Calculated properties

4H-SiC [P63mc], Mg on Si's site next to P on C's site, in its lowest form at each charge | r2SCAN meta-GGA (remark: not checked against measurements) | trace of the relaxation volume tensor for q = -1, EF at the VBM: 18.2 Å³ | V_rel (q = -1, EF = CBM): 17.8 Å³ | linear strain dependence of the formation energy under in-plane biaxial tension on (001), defect charge -1, Fermi level pinned at the valence band edge: -522 meV/% | rate of change of formation energy with axial tensile strain, stress applied along [100] only, charge -1, electron chemical potential at the valence band maximum: -209 meV/%
wurtzite GaN [P63mc], Ge on Ga's site next to interstitial F, charge +1, spin 1/2, about C1 symmetry, nucleus: Ga with 4 N at 1.94 to 1.96 Å, 1.95 Å from the atom with the most spin | HSE06 hybrid DFT (remark: this charge is never the stable one; the isotropic part lacks core polarization) | principal value of A(⁶⁹Ga) closest to zero: -69.4 MHz | middle principal value of A(⁶⁹Ga) by magnitude: -70.9 MHz | ⁶⁹Ga principal hyperfine coupling constant (largest in magnitude): -75.6 MHz
amorphous In-Ga oxide (In:Ga = 3:1), Ga atom (neighbours O at 1.82, 1.82, 1.86 and 1.90 Å; nearest metal Ga at 3.17 Å), defect-free, quenched sample 7 | HSE06 ΔSCF on r2SCAN geometries (remark: not checked against measurements; a learned potential made the glass) | Ga 2p binding energy relative to the average for gallium in the defect-free film: -0.38 eV
SiMeCl3 adsorbed on bare monoclinic ZrO2(-111), coverage 0.75 per nm², reacted: split into SiCH3Cl2 (on O and Zr) and Cl (on Zr), 1 Si-Cl bond opened | r2SCAN+rVV10 (remark: not checked against measurements; other products may be lower) | energy change on reactive adsorption of the gas-phase molecule (negative if exothermic): -2.95 eV